Compound & Space group & Method & Formation enthalpy [eV atom⁻¹] \\
\hline
Sc$_{3}$Pd$_{2}$Al & P4/mmm & r²SCAN & -0.76 \\
Zr$_{2}$BeP & P2$_{1}$/m & r²SCAN & -1.04 \\
La$_{6}$As$_{5}$Te & C2/m & r2SCAN+rVV10 & -1.87 \\
KSrScCl6 & P-31c & r2SCAN+rVV10 & -2.59 \\